Computed values

Calculations on rhombohedral aluminium monoselenide in R3m with DD-r²SCANH with spin-orbit coupling yield an excess of the smallest direct bandgap over the fundamental bandgap at the DD-r2SCANH level of 1.20 eV. With r2SCAN, we obtain for orthorhombic K2InSb in Pbcm a cell volume per atom of 36 Å³ per atom. With r²SCAN+rVV10, we obtain for rhombohedral PrGeO (0001) in R-3m a surface energy γ of 1.2 J/m^2. With r2SCAN, we obtain for tetragonal TaSiAs in P4/nmm a net spin moment of 0.0 μB/atom. Calculations on trigonal thulium oxysulfide in P-3m1 with HSE06 yield a maximum directional lattice thermal conductivity κ_lat at T = 300 K (BTE with HSE06 force constants) of 16.64 W/(m·K). Calculations on tetragonal Cd2SiTe4 in I-4 with vdW-DF3-opt2 yield a cell volume per atom of 32 Å³ per atom. Calculations on monoclinic AgBi2Se3Cl in P2_1/m with phonons at Γ and the response to a field (r²SCAN+rVV10) yield an εs (AMSET input) of 70.6 and an effective polar phonon energy of 17 meV. With r²SCAN, with independent particles, we obtain for Mo6Co7 mu phase an extinction coefficient k of the film at 193 nm of 2.59 and an optical constant n of the film at a wavelength of 193 nm of 0.96.